* Rb$_{4}$CaPu$_{3}$O$_{12}$ (Im$\bar{3}$m, #229): DFT (r2SCAN) magnetisation 0.22 T
* V$_{2}$CoRh$_{6}$ (Fmmm, #69): DFT (r2SCAN) magnetisation 0.12 T, spin polarisation at Fermi level -1 %
* MnVS$_{4}$ (C2/m, #12): r²SCAN+rVV10 magnetisation 0.44 T, spin polarisation at Fermi level 90 %
* Na$_{2}$LiUBr$_{6}$ (P2$_{1}$/c, #14): r²SCAN+U magnetisation 0.12 T
* CaInPuCl6 (P-31c): r²SCAN+U magnetisation 0.20 T
* Fr$_{2}$LiPuI$_{6}$ (Fm$\bar{3}$m, #225): r²SCAN+U magnetisation 0.13 T
* GdNiIn (P$\bar{6}$2m, #189): DFT (r2SCAN) magnetisation 1.42 T, spin polarisation at Fermi level -4 %
* La$_{2}$Fe$_{5}$B$_{4}$ (C2/m, #12): DFT (r2SCAN) magnetisation 0.81 T, spin polarisation at Fermi level -32 %